{"compound": "gas-phase electron-impact dissociative ionization YFCl2 + e⁻ → F⁺ + YCl2 + 2e⁻", "method": "CCSD(T)//ωB97X-D3(BJ)", "remark": "not checked against measurements", "thermochemical onset at 0 K [eV]": 24.16}
{"compound": "cubic indium sesquioxide", "system": "copper at the indium position (Cu_In), charge -1, spin 1/2, on the In site with 6 O at a mean 2.19 Å, about C2 symmetry, nucleus: In with 6 O at 2.13 to 2.27 Å, 3.41 Å from the atom with the most spin, mean of 2 alike", "method": "PBEsol on HSE06 geometries", "e²Qq/h of ¹¹⁵In [MHz]": 144, "spin density integrated over the atom's Voronoi cell [electrons]": -0.001}
{"compound": "free-standing (001) slab of polar orthorhombic (Pca21) Hf0.5Zr0.5O2 with 6 cation layers", "system": "Ps along c, interleaved Hf and Zr atomic layers, each surface carrying 3 H2O and the positive one donating 1 H⁺ to the negative one, counts per 26 Å² cell", "method": "one-shot HSE06 on r2SCAN+rVV10 orbitals and geometries", "remark": "not checked against measurements; rough, as the bare film leaves this phase", "H2O uptake energy per cell with respect to the clean slab (negative values favor uptake) [eV]": -5.916}
{"compound": "Al2O3 layer on the (0001) surface of Al0.25Ga0.75N", "system": "O atom (bonded to 3 Al at 1.77 to 1.85 Å; 1.1 Å into the amorphous Al2O3 from the interface at the N face (000-1) of Al0.25Ga0.75N) in a stack", "method": "PBEsol ΔSCF on HSE06 geometries", "remark": "atoms' shifts narrowly missed their lab check; one small model of the interface; the glass has partly ordered", "O 1s binding energy shift relative to the average inside the amorphous Al2O3 [eV]": 0.38, "O 1s XPS shift (initial-state part, referenced to the average peak position inside the amorphous Al2O3 film) [eV]": 0.48, "O 1s binding-energy shift due to final-state effects (reference: average line inside the amorphous Al2O3 film) [eV]": -0.10}
{"compound": "oxygen-vacancy–hydrogen complex near the interface of an amorphous Al2O3 film on amorphous InGaZnO4", "system": "2.0 Å into the a-Al2O3 from interface 1", "method": "DFT-r2SCAN", "remark": "one site in one model; not checked against measurements", "hydrogen binding energy (positive when bound, relative to the free atom) for a charge-conserving reaction at q = +1 [eV]": 3.65}
{"compound": "aqueous [Fe(NH3)(OH)(H2O)3]⁺", "system": "trigonal bipyramidal, quintet", "method": "B3LYP-D4/C-PCM with no outer waters", "bond distance between Fe and the ammonia nitrogen [Å]": 2.142, "Fe–O distance to the hydroxido ligand [Å]": 1.914, "d_min(Fe–OH2) [Å]": 2.134, "Fe–H2O bond length (max) [Å]": 2.235}
{"compound": "surface-hydroxylated (0001) α-Al2O3 (areal density of bridging OH = 15.3 nm⁻²)", "system": "surface O atom (bonded to 4 Al; 2.2 Å below the surface's top heavy atom; one of 21 alike)", "method": "PBEsol ΔSCF on r2SCAN+rVV10 geometries", "O 1s core ionization energy (vacuum-level reference, calibrated using one measured peak) [eV]": 534.57}
{"compound": "Cl-loss channel forming NHCl⁻ in DEA to gaseous NHCl2", "method": "CCSD(T)//ωB97X-D3(BJ)", "remark": "not checked against measurements", "thermochemical onset at 0 K [eV]": 0.71}
{"compound": "C migration at Ir(100) (toward the bulk)", "system": "carbon coverage 1.7 nm⁻², from the most favorable site on the surface to the most favorable one at most 2.15 Å beneath it", "method": "r2SCAN+rVV10 + harmonic transition-state theory on rescaled rev-vdW-DF2 geometries and vibrations", "remark": "the real surface reconstructs, unlike this one", "lg(k/s⁻¹) at 200 °C": -16.8, "lg(k/s⁻¹) at 300 °C": -11.6, "lg(k/s⁻¹) at 400 °C": -7.9}
{"compound": "m-hafnium dioxide", "system": "titanium–hydrogen defect pair (Ti_Hf–H_i), charge +1, C1 symmetry, local vibrational mode: the highest of 2, mainly a stretch of O-H", "method": "RPBE at r2SCAN's lattice", "harmonic vibrational frequency [cm-1]": 3475}
{"compound": "amorphous 2:1:3 indium-gallium-zinc oxide", "system": "O atom (neighbours Zn at 2.01 Å (which has 4 O), In at 2.18 Å (4 O), In at 2.22 Å (5 O), In at 2.25 Å (6 O); 3.3 Å from the defect) at an O vacancy (charge +1; the missing O was bonded to 2 In and 2 Zn; nearest metals Zn at 2.0 Å, In at 2.1 Å, In at 2.4 Å, Zn at 2.8 Å and In at 3.4 Å)", "method": "DFT-r2SCAN", "remark": "not checked against measurements; a learned potential made the glass; it may ionize in a larger cell; this form is never the stable one in HSE06", "¹⁷O isotropic hyperfine coupling constant [MHz]": -113, "smallest-magnitude ¹⁷O A-tensor principal component [MHz]": -103, "principal ¹⁷O hyperfine coupling constant of intermediate magnitude [MHz]": -103, "principal ¹⁷O HFCC (largest in magnitude) [MHz]": -132}
{"compound": "hydrogenated amorphous SiCN with 21 atomic percent hydrogen (simulated as Si46N32C26H28)", "system": "reaction Si-H + HF → Si-F + H2 of one molecule with one Si-H bond, at one 1.49 Å bond picked as typical, with the attacked Si bonded to H at 1.49, N at 1.80, C at 1.88 and C at 1.96 Å, and the leaving H to 1 Si, with the molecule beside it, before it reacts", "method": "r2SCAN+rVV10", "remark": "the glass is a bond-switching model", "Bader atomic charge Q of the attacked silicon centre [e]": 2.76, "q_Bader(leaving H) [e]": -0.64, "Bader charge of the molecule-derived F [e]": -0.80, "q_Bader(transferred H) [e]": 0.66}